[DFT-r2SCAN] amorphous phase of In-Ga-Zn-O with 3:2:1 cation stoichiometry, O atom (neighbours Ga at 1.80 Å (which has 4 O), Zn at 1.91 Å (5 O), Zn at 1.92 Å (4 O)), defect-free, melt-quenched sample 5 (remark: not checked against measurements; a learned potential made the glass): initial-state O 1s binding-energy shift (relative to its element's mean in the defect-free film) = -0.20 eV
[DFT-r2SCAN] amorphous Ga-Zn-O with Ga:Zn = 2:1, O atom (bonded to 2 Ga and 1 Zn; to 2 Ga and 2 Zn without the defect; 2.76 Å from the defect) at an O vacancy holding two H (charge 0; as two H on metals; the missing O was bonded to 2 Ga and 2 Zn; nearest metals Ga at 2.2 Å, Ga at 2.4 Å, Zn at 2.5 Å, Zn at 2.6 Å and Ga at 3.6 Å) (remark: not checked against measurements; a learned potential made the glass; with the core hole its sign may differ): initial-state O 1s binding-energy shift (relative to its element's mean in the defect-free film) = -0.39 eV, initial-state O 1s binding-energy shift (relative to the same atom without the defect) = -0.12 eV
[DFT-r2SCAN] amorphous Ga-Zn-O with Ga:Zn = 5:1, O atom (bonded to 3 Ga; 3.71 Å from the defect) at interstitial H (charge +1; as a hydroxyl; nearest metals Ga at 2.3 Å, Ga at 2.4 Å, Ga at 2.6 Å, Zn at 2.6 Å and Ga at 3.1 Å) (remark: not checked against measurements; a learned potential made the glass; without the cell's charged background, about 0.2 eV higher per unit of positive charge; with the core hole its sign may differ): initial-state O 1s binding-energy shift (relative to its element's mean in the defect-free film) = -0.21 eV, initial-state O 1s binding-energy shift (relative to the same atom without the defect) = 0.14 eV